| formula | symmetry | system | method | remark | result |
|---|---|---|---|---|---|
| LuIrSi | Pnma | r2SCAN structure, axes b < a < c | LAK | - | ρ₀λ product along a (constant mean free path approximation) 49.3 ×10⁻¹⁶ Ω m²; ρ₀λ product along b (constant mean free path approximation) 26.4 ×10⁻¹⁶ Ω m²; resistivity–mean free path product for transport along c, constant-λ approximation 31.4 ×10⁻¹⁶ Ω m²; ρλ product (constant mean free path, from the direction-averaged conductivity) 33.3 ×10⁻¹⁶ Ω m² |
| cubic rhodium silicide | P213 | - | RPBE | not checked against measurements | ρ₀λ product (constant mean free path approximation) 72.5 ×10⁻¹⁶ Ω m² |
| LuOs2Si2 | I4/mmm | - | DFT (PBEsol) | not checked against measurements | ρ₀λ product along a (constant mean free path approximation) 12.5 ×10⁻¹⁶ Ω m²; resistivity–mean free path product for transport along c, constant-λ approximation 9.11 ×10⁻¹⁶ Ω m²; directionally averaged resistivity–mean free path product, constant-λ approximation 11.1 ×10⁻¹⁶ Ω m² |
| Y5Ru2 | C2/c | r2SCAN-relaxed structure, b < c < a | DFT (PBEsol) | - | ρλ product (constant mean free path, from the direction-averaged conductivity) 31.7 ×10⁻¹⁶ Ω m² |
| TiPtSi | Pnma | structure optimized with r2SCAN, axes chosen so that c > a > b | LAK | - | ρ₀λ product along a (constant mean free path approximation) 134 ×10⁻¹⁶ Ω m²; ρ₀λ product along b (constant mean free path approximation) 77.8 ×10⁻¹⁶ Ω m²; resistivity–mean free path product for transport along c, constant-λ approximation 96.7 ×10⁻¹⁶ Ω m²; ρλ product (constant mean free path, from the direction-averaged conductivity) 97.9 ×10⁻¹⁶ Ω m² |
| D022 TaPd3 | I4/mmm | r2SCAN structure | r²SCAN + spin-orbit coupling | - | ρ₀λ product along a (constant mean free path approximation) 14.0 ×10⁻¹⁶ Ω m²; resistivity–mean free path product for transport along c, constant-λ approximation 18.8 ×10⁻¹⁶ Ω m²; ρλ product (constant mean free path, from the direction-averaged conductivity) 15.3 ×10⁻¹⁶ Ω m² |
| half-Heusler MgCuBi | - | r2SCAN-optimized geometry | DFT (PBEsol) | - | ρ₀λ product (constant mean free path approximation) 27.2 ×10⁻¹⁶ Ω m² |
| LaRhSi | P213 | r2SCAN structure | r²SCAN + spin-orbit coupling | - | ρ₀λ product (constant mean free path approximation) 38.1 ×10⁻¹⁶ Ω m² |